Crystal; Space group; Functional; Result
SrMoO4; Cmcm; r2SCAN meta-GGA; "vibrational Helmholtz energy A_vib at 50 K 65 meV atom⁻¹; vibrational Helmholtz energy A_vib at 100 K 62 meV atom⁻¹; vibrational Helmholtz energy A_vib at 200 K 49 meV atom⁻¹; vibrational Helmholtz energy A_vib at 298 K 28 meV atom⁻¹; vibrational Helmholtz energy A_vib at 600 K -74 meV atom⁻¹; vibrational Helmholtz energy A_vib at 1000 K -263 meV atom⁻¹"
NiAs-type titanium arsenide; -; r2SCAN meta-GGA; "rms vibrational amplitude of titanium along a single axis at T = 298 K 0.075 Å; rms vibrational amplitude of arsenic along a single axis at T = 298 K 0.068 Å"